Formula & System & Functional & Remark & Si 2p BE (vs. E$_F$, calibrated to one measured line) [eV] \\
\hline
amorphous SiO2 between Pt(111) electrodes & mean line of the regular Si atoms 3 to 5.5 Å from the metal in the amorphous SiO2 in a stack & r2SCAN ΔSCF & one small model of the interface; the stack has a lower, rebuilt form; the oxide's binding energies are probably too high & 102.68 \\
amorphous SiO2 between TiN(001) electrodes with 1.7 more O per nm² & Si atom (bonded to 2 O at 1.63 to 1.70 Å and 2 N at 1.64 to 1.76 Å; bonded to the added N; 2.1 Å into the amorphous SiO2 from the electrode's outer plane) at N on O's site (1.9 Å into the amorphous SiO2 from the electrode's outer plane) in a stack & r2SCAN ΔSCF & atoms' shifts narrowly missed their lab check; one small model of the interface; the oxide's binding energies are probably too high & 102.17 \\